1. gaseous W(PF3)3, name: tris(trifluorophosphine)tungsten: G0W0@ωB97X-D3(BJ)//ωB97X-D3(BJ) (remark: not checked against measurements) binding energy of occupied level 13 (counted from the highest, with levels of like energy grouped) 22.2 eV, binding energy of occupied level 14 (counted from the highest, with levels of like energy grouped) 37.7 eV, binding energy of occupied level 15 (counted from the highest, with levels of like energy grouped) 39.2 eV
2. gaseous RhCp(vtms)(CO), name: carbonyl(cyclopentadienyl)(vinyltrimethylsilane)rhodium: G0W0@ωB97X-D3(BJ)//ωB97X-D3(BJ) (remark: not checked against measurements) binding energy of occupied level 13 (counted from the highest, with levels of like energy grouped) 13.7 eV, binding energy of occupied level 14 (counted from the highest, with levels of like energy grouped) 14.0 eV, binding energy of occupied level 15 (counted from the highest, with levels of like energy grouped) 14.1 eV, binding energy of occupied level 16 (counted from the highest, with levels of like energy grouped) 14.4 eV, binding energy of occupied level 17 (counted from the highest, with levels of like energy grouped) 14.5 eV, binding energy of occupied level 18 (counted from the highest, with levels of like energy grouped) 14.8 eV
3. gaseous CoO(OH)2, name: dihydroxooxocobalt: G0W0@ωB97X-D3(BJ)//ωB97X-D3(BJ) (remark: not checked against measurements) binding energy of occupied level 13 (counted from the highest, with levels of like energy grouped) 14.4 eV, binding energy of occupied level 14 (counted from the highest, with levels of like energy grouped) 15.0 eV, binding energy of occupied level 15 (counted from the highest, with levels of like energy grouped) 15.2 eV, binding energy of occupied level 16 (counted from the highest, with levels of like energy grouped) 15.5 eV, binding energy of occupied level 17 (counted from the highest, with levels of like energy grouped) 15.5 eV, binding energy of occupied level 18 (counted from the highest, with levels of like energy grouped) 17.4 eV
4. gaseous IrCp(CO)(thf), name: carbonyl(cyclopentadienyl)(tetrahydrofuran)iridium: G0W0@ωB97X-D3(BJ)//ωB97X-D3(BJ) (remark: not checked against measurements) binding energy of occupied level 13 (counted from the highest, with levels of like energy grouped) 13.9 eV, binding energy of occupied level 14 (counted from the highest, with levels of like energy grouped) 14.6 eV, binding energy of occupied level 15 (counted from the highest, with levels of like energy grouped) 15.1 eV, binding energy of occupied level 16 (counted from the highest, with levels of like energy grouped) 15.1 eV, binding energy of occupied level 17 (counted from the highest, with levels of like energy grouped) 16.2 eV, binding energy of occupied level 18 (counted from the highest, with levels of like energy grouped) 17.5 eV